Computed values

| crystal | space group | system | functional | result |
|---|---|---|---|---|
| hexagonal gallium(III) nitride | - | substitutional Cd on the Ga site (CdGa) | r²SCAN with HSE06 band edges | number of unpaired electrons in the 0 charge state 1; number of unpaired electrons in the -1 charge state 0.00 |
| zinc dibromide (ZnBr2) | I4_1/acd | substitutional Cu on the Zn site (CuZn) | r²SCAN+rVV10 with HSE06 band edges | number of unpaired electrons in the +1 charge state 2; number of unpaired electrons in the 0 charge state 1; number of unpaired electrons in the -1 charge state 0.00 |